Computed values

## NiPtGe(001) (space group P4/nmm, no. 129), slab: large
r2SCAN results
DFT-r2SCAN adsorption energy of atomic hydrogen: -0.30 eV
E_ads of CO (r2SCAN): -1.53 eV
r2SCAN adsorption energy of H relative to that of CO: 1.23 eV

## TlV8Se14S2 (space group P2/m), (001) surface
r2SCAN results
DFT-r2SCAN adsorption energy of atomic hydrogen: -0.18 eV
E_ads of OH (r2SCAN): 0.96 eV
r2SCAN adsorption energy of H relative to that of OH: -1.14 eV

## Zn5Ga16Sn3SbAs23(001) (space group P1, no. 1), slab: large
r2SCAN results
DFT-r2SCAN adsorption energy of atomic hydrogen: -0.75 eV
DFT-r2SCAN adsorption energy of atomic oxygen: 0.76 eV
difference in adsorption energies (H minus O) at the r²SCAN level: -1.51 eV

## Na4RuIr3Ge4(10-1) (space group Pm, no. 6)
r2SCAN results
DFT-r2SCAN adsorption energy of atomic hydrogen: -0.96 eV
E_ads of CO (r2SCAN): -2.55 eV
r2SCAN adsorption energy of H relative to that of CO: 1.58 eV

## NiGeTe (space group P213), (100) surface, slab: large
r2SCAN results
DFT-r2SCAN adsorption energy of atomic hydrogen: -0.07 eV
E_ads of CO (r2SCAN): -1.08 eV
r2SCAN adsorption energy of H relative to that of CO: 1.01 eV

## RhHfTe (space group P4/nmm), (001) surface, slab: large
r2SCAN results
DFT-r2SCAN adsorption energy of atomic hydrogen: -0.15 eV

## umangite (Cu3Se2), (301) face, slab: large
r2SCAN results
DFT-r2SCAN adsorption energy of atomic hydrogen: 0.20 eV
E_ads of CO (r2SCAN): -0.80 eV
r2SCAN adsorption energy of H relative to that of CO: 1.00 eV

## Hf3Os2AuIn (space group Cmmm), (010) surface, slab: large
r2SCAN results
DFT-r2SCAN adsorption energy of atomic hydrogen: -0.18 eV

## Ag8WSb7Te16(10-14) (space group R-3m, no. 166), slab: large
r2SCAN results
DFT-r2SCAN adsorption energy of atomic hydrogen: -0.20 eV
DFT-r2SCAN adsorption energy of atomic chlorine: -1.06 eV
difference in adsorption energies (H minus Cl) at the r²SCAN level: 0.86 eV

## NiPt2SnSb2(10-10) (space group P63/mmc, no. 194)
r2SCAN results
DFT-r2SCAN adsorption energy of atomic hydrogen: -0.29 eV

## ReB2-type OsB2(10-10), slab: large
r2SCAN results
DFT-r2SCAN adsorption energy of atomic hydrogen: -0.89 eV
DFT-r2SCAN adsorption energy of atomic sulfur: -1.49 eV
difference in adsorption energies (H minus S) at the r²SCAN level: 0.60 eV

## Hf2Pd4Pt9(010) (space group Cmmm, no. 65)
r2SCAN results
DFT-r2SCAN adsorption energy of atomic hydrogen: -0.53 eV
E_ads of OH (r2SCAN): 0.20 eV
r2SCAN adsorption energy of H relative to that of OH: -0.73 eV

## KSr5Ni8Zn4Ge7As5(001) (space group P4mm, no. 99), slab: large
r2SCAN results
DFT-r2SCAN adsorption energy of atomic hydrogen: -0.30 eV
E_ads of CO (r2SCAN): -0.36 eV
r2SCAN adsorption energy of H relative to that of CO: 0.06 eV

## NiPd4 (space group I4/mmm), (105) surface
r2SCAN results
DFT-r2SCAN adsorption energy of atomic hydrogen: -0.52 eV
DFT-r2SCAN adsorption energy of atomic oxygen: 0.55 eV
difference in adsorption energies (H minus O) at the r²SCAN level: -1.07 eV

## Nb2VSe4(10-1) (space group P21/m, no. 11), slab: large
r2SCAN results
DFT-r2SCAN adsorption energy of atomic hydrogen: -1.06 eV

## Fe3Se4(111) (space group Fd-3m, no. 227), slab: large
r2SCAN results
DFT-r2SCAN adsorption energy of atomic hydrogen: 0.74 eV

## Ni6Pt (space group C2/m), (31-1) surface
r2SCAN results
DFT-r2SCAN adsorption energy of atomic hydrogen: -0.52 eV
DFT-r2SCAN adsorption energy of atomic oxygen: -0.01 eV
difference in adsorption energies (H minus O) at the r²SCAN level: -0.51 eV

## ScNi3Cu2(110) (space group Cmmm, no. 65)
r2SCAN results
DFT-r2SCAN adsorption energy of atomic hydrogen: -0.75 eV
DFT-r2SCAN adsorption energy of atomic nitrogen: -1.15 eV
difference in adsorption energies (H minus N) at the r²SCAN level: 0.40 eV

## Pd3Te2(01-12) (space group R32, no. 155), slab: large
r2SCAN results
DFT-r2SCAN adsorption energy of atomic hydrogen: 0.07 eV

## ScHf5N4 (space group C2/m, no. 12)
r2SCAN results
DFT-r2SCAN adsorption energy of atomic hydrogen: -1.01 eV